substrate-free Hf0.5Zr0.5O2 film with a thickness of 16 cation layers, cut parallel to the (110) plane of the polar Pca21 crystal, P ∥ c, alternating Hf/Zr planes, unpassivated; r2SCAN+rVV10 (remark: this method missed its lab check); deviation of the cation interplanar spacing d_1,2 from its bulk value (planes indexed from the surface, averaged over the two film surfaces): -17.3 %; deviation of the cation interplanar spacing d_2,3 from its bulk value (planes indexed from the surface, averaged over the two film surfaces): 7.7 %; deviation of the cation interplanar spacing d_3,4 from its bulk value (planes indexed from the surface, averaged over the two film surfaces): -4.5 %; deviation of the cation interplanar spacing d_4,5 from its bulk value (planes indexed from the surface, averaged over the two film surfaces): 1.7 %; deviation of the cation interplanar spacing d_5,6 from its bulk value (planes indexed from the surface, averaged over the two film surfaces): -0.9 %; deviation of the cation interplanar spacing d_6,7 from its bulk value (planes indexed from the surface, averaged over the two film surfaces): 0.3 %
a free-standing (101) film of 8 cation layers cut from polar orthorhombic (Pca21) HfO2, polar axis c, with 1 × (O added as a peroxide) on each face per 36 Å² cell; r2SCAN+rVV10 (remark: not checked against measurements; it may have no barrier to the lower form; only metastable); relative change in interlayer spacing from the bulk value for cation layers 1 and 2 (layer 1 at the positive face of the polarisation): -18.5 %; relative change in interlayer spacing from the bulk value for cation layers 2 and 3 (layer 1 at the positive face of the polarisation): 8.4 %; relative change in interlayer spacing from the bulk value for cation layers 3 and 4 (layer 1 at the positive face of the polarisation): -4.4 %; relative change in interlayer spacing from the bulk value for cation layers 4 and 5 (layer 1 at the positive face of the polarisation): 0.9 %; relative change in interlayer spacing from the bulk value for cation layers 5 and 6 (layer 1 at the positive face of the polarisation): 2.4 %; relative change in interlayer spacing from the bulk value for cation layers 6 and 7 (layer 1 at the positive face of the polarisation): 5.3 %
vacuum-separated ZrO2 (001) slab containing 12 cation layers and constructed from the monoclinic structure (space group P21/c), pristine surface; r2SCAN+rVV10 (remark: this method missed its lab check); deviation of the cation interplanar spacing d_1,2 from its bulk value (planes indexed from the surface, averaged over the two film surfaces): 1.7 %; deviation of the cation interplanar spacing d_2,3 from its bulk value (planes indexed from the surface, averaged over the two film surfaces): 1.2 %; deviation of the cation interplanar spacing d_3,4 from its bulk value (planes indexed from the surface, averaged over the two film surfaces): 0.7 %; deviation of the cation interplanar spacing d_4,5 from its bulk value (planes indexed from the surface, averaged over the two film surfaces): 0.5 %; deviation of the cation interplanar spacing d_5,6 from its bulk value (planes indexed from the surface, averaged over the two film surfaces): 0.3 %; deviation of the cation interplanar spacing d_6,7 from its bulk value (planes indexed from the surface, averaged over the two film surfaces): 0.2 %
free-standing α-Al2O3(11-20) slab (corundum, R-3c) with 6 cation layers, 4.8 × 4.8 × 13.0 Å cell setting, -2% equibiaxial strain, adsorbate-free; r2SCAN+rVV10 (remark: this method missed its lab check); deviation of the cation interplanar spacing d_1,2 from its bulk value (planes indexed from the surface, averaged over the two film surfaces): 6.5 %; deviation of the cation interplanar spacing d_2,3 from its bulk value (planes indexed from the surface, averaged over the two film surfaces): 0.6 %; deviation of the cation interplanar spacing d_3,4 from its bulk value (planes indexed from the surface, averaged over the two film surfaces): -0.1 %